Calculated properties

Formula, System, Method, Remark, "Segregation energy E_seg (zero: solute substituting in bulk MoSi2, negative: bound) [eV]"
S_Si at the coincidence interface of tetragonal MoSi2(110) with TiN(001), "substitutional at the most loosely packed Si site, 1.06 nm² per solute, 6:12 supercell matching, rotation 1.7°, in-plane strain in TiN of 2.7% and -3.8%", r2SCAN, "not checked against measurements; an idealized interface, with no sites tried inside the TiN", -1.32